| Compound | Symmetry | Method | Result |
|---|---|---|---|
| Ni12La2P5 | P21/m | DFT-r2SCAN | mean Bader basin volume (La) 19.5 Å³; mean Bader basin volume (Ni) 11.4 Å³; mean Bader basin volume (P) 14.6 Å³ |
| Al5Ga2Ca2 | P4/mmm | DFT-r2SCAN | mean Bader basin volume (Ca) 13.6 Å³; mean Bader basin volume (Ga) 28.3 Å³; mean Bader basin volume (Al) 18.8 Å³ |
| NbCoRh | Cmcm | DFT-r2SCAN | mean Bader basin volume (Nb) 12.8 Å³; mean Bader basin volume (Co) 11.9 Å³; mean Bader basin volume (Rh) 17.0 Å³ |
| GaNiIr2 | P4/mmm | DFT-r2SCAN | mean Bader basin volume (Ir) 16.8 Å³; mean Bader basin volume (Ni) 9.5 Å³; mean Bader basin volume (Ga) 9.3 Å³ |